Calculated properties

## CuAu-ordered Ga2PAs (P-4m2), -3% biaxial strain in the (001) plane, other dimensions held
GFN1-xTB (tight binding) results
strain energy E_s: 19.89 meV/atom
average in-plane stress (σ_xx + σ_yy)/2 (tensile > 0): -4.927 GPa

## fluorite-type vanadium dihydride, -0.5% biaxial strain in the (001) plane
PET-OMat-S (machine-learned potential) results
strain energy E_s: 0.251 meV/atom
average in-plane stress (σ_xx + σ_yy)/2 (tensile > 0): -1.291 GPa

## CaGaSiH (P3m1), +3% biaxial strain in the (0001) plane, other dimensions held
DFT (r2SCAN) results
strain energy E_s: 18.33 meV/atom
average in-plane stress (σ_xx + σ_yy)/2 (tensile > 0): 5.380 GPa

## Mg2Si (magnesium silicide) (Fm-3m), -2.25% uniaxial strain along [110]
CHGNet 0.3.0 (machine-learned potential) results
strain energy E_s: 0.650 meV/atom
axial stress under uniaxial loading (tensile positive): -0.423 GPa

## zinc-blende gallium arsenide, -2% biaxial strain in the (001) plane
PET-MAD-S 1.6 (machine-learned potential) results
strain energy E_s: 6.386 meV/atom
average in-plane stress (σ_xx + σ_yy)/2 (tensile > 0): -2.254 GPa

## PtS (platinum(II) sulfide) (P4_2/mmc), -2.25% uniaxial strain along [001], other dimensions held
revTPSS results
strain energy E_s: 9.499 meV/atom
axial stress under uniaxial loading (tensile positive): -7.339 GPa

## hexagonal La2O2S (P-3m1), +2.4% biaxial strain in the (0001) plane, other dimensions held
MACE-MPA-0 (machine-learned potential) results
strain energy E_s: 14.29 meV/atom
average in-plane stress (σ_xx + σ_yy)/2 (tensile > 0): 4.506 GPa

## SrAlGeH (P3m1), -1% biaxial strain in the (0001) plane
SevenNet-0 (machine-learned potential) results
strain energy E_s: 1.027 meV/atom
average in-plane stress (σ_xx + σ_yy)/2 (tensile > 0): -0.827 GPa

## Mg3ZnO4 (P4/mmm), -2.4% biaxial strain in the (001) plane, other dimensions held
PW91 results
strain energy E_s: 13.44 meV/atom
average in-plane stress (σ_xx + σ_yy)/2 (tensile > 0): -10.05 GPa

## rutile GeO2 (P42/mnm), +1.5% biaxial strain in the (001) plane, other dimensions held
PET-OMat-S (machine-learned potential) results
strain energy E_s: 4.927 meV/atom
average in-plane stress (σ_xx + σ_yy)/2 (tensile > 0): 5.080 GPa

## antifluorite sodium selenide (Fm-3m), +0.5% biaxial strain in the (111) plane
PET-OMAD-S (machine-learned potential) results
strain energy E_s: 0.187 meV/atom
average in-plane stress (σ_xx + σ_yy)/2 (tensile > 0): 0.227 GPa

## Pd (palladium) (Fm-3m), -2% biaxial strain in the (001) plane
PET-OMat-S (machine-learned potential) results
strain energy E_s: 3.399 meV/atom
average in-plane stress (σ_xx + σ_yy)/2 (tensile > 0): -1.884 GPa